Computed values

Task: estimate the LDA result for the (11-20) facet of CaYS2 in P63/mmc (7.7 Å thick film) (remark: doubtful: it includes the strain energy of another functional's geometry).
Answer: surface energy 1.20 J/m2

Q: What does r²SCAN give for a neutral vacant copper site (Va_Cu) in Sr3Rh2Cu in R-3c (supercell size: 24 atoms)?
A: The largest shift of a host atom is 0.053 Å.